DFT results

We ran DFT (PBEsol) on Mg2Zn3S5 (space group R3m) (-1.5% biaxial strain parallel to (0001)) and found that its conduction-band effective mass is 0.20 m_e. We ran PET-OMat-S (machine-learned potential) on NaCl-type TlBr and found that its longitudinal sound velocity v_l (polycrystalline) is 1.990 km/s, its transverse elastic wave velocity in the polycrystal is 1.021 km/s and its elastic-constant Debye temperature T_D is 100.6 K. In experiments on TlBr (CsCl type, Pm-3m), the longitudinal speed of sound is 2.133 km/s (single crystal, 293 K, Hill average of single-crystal constants, ultrasonic pulse) and the transverse speed of sound is 1.096 km/s (single crystal, 298 K, Hill average of single-crystal constants, ultrasonic pulse). In experiments on TlBr (Pm-3m), the Debye temperature is 114 K (from elastic constants). When Sc2Ge2Te5 (space group P-3m1) (+2.4% uniaxial deformation along [11-20]) is calculated with HSEsol, the calculated direct band gap is 0.997 eV. When CoCuAl2 (space group P4/mmm) is calculated with DFT (PBE), the volume per atom is 12.5 A^3/atom. We ran DFT-LDA on Ga5BP6 (space group Cm) and found that its volume per atom is 18.1 A^3/atom. We ran DFT (PBEsol) on ScTaMn4 (space group P-6m2) (+2.4% biaxial strain parallel to (0001)) and found that its DOS within ~0.4 eV of E_F is 1.337 states/eV per atom, its strain energy per atom is 14.97 meV per atom and its average in-plane stress (tensile positive) is 7.596 GPa. When Mo4AlS8 (space group F-43m) (4.5 GPa) is calculated with DFT (r2SCAN), the DOS within ~0.4 eV of E_F is 0.431 states/eV per atom, the spin polarisation near the Fermi level is -27.92 % and the maximum atom-resolved spin moment is 0.222 μB. When PtPdAuIn (space group Pmm2) ((001) biaxial strain, ε_∥ = +1%, ε_⊥ = 0) is calculated with DFT (PBE), the average nearest-neighbor distance is 2.869 Å, the shortest Pd nearest-neighbour distance is 2.874 Å and the first-shell Pd bond distance (max.) is 3.063 Å. When MoZr2VN4 (space group P4mm) (lattice fixed to that of HfZr2VN4) is calculated with DFT-LDA, the calculated band gap is 0.00 eV. When Ta2CN (space group P-6m2) (uniaxial [0001] strain of +2.4%, laterally clamped) is calculated with DFT (PBE) (remark: without LO-TO splitting), the highest optical phonon frequency at Γ is 620 cm^-1. We ran MACE-MPA-0 (machine-learned potential) on SrCeO3 (space group P3m1) (remark: without LO-TO splitting) and found that its highest optical phonon frequency at Γ is 492 cm^-1. When KAuO2 (space group Cmcm) is calculated with PBE+D3 (remark: doubtful), the directionally averaged hole effective mass (harmonic mean) is 2.363 m_e. When BaHgAs (space group P6_3/mmc) is calculated with SCAN, the calculated band gap is 0.00 eV. We ran GFN1-xTB (tight binding) on InGaN2 (space group P3m1) (+2.4% biaxial strain parallel to (0001)) and found that its strain energy per atom is 8.159 meV per atom and its average in-plane stress (tensile positive) is 3.555 GPa. We ran MACE-MPA-0 (machine-learned potential) on a nanosheet of SnS2 (+4% uniaxial strain along the shortest lattice vector) and found that its strain energy per atom is 11.32 meV per atom and its uniaxial membrane stress (negative in compression) is 2.173 N/m. We ran rVV10 on B4N3P (space group Amm2) and found that its volume per atom is 10.8 A^3/atom.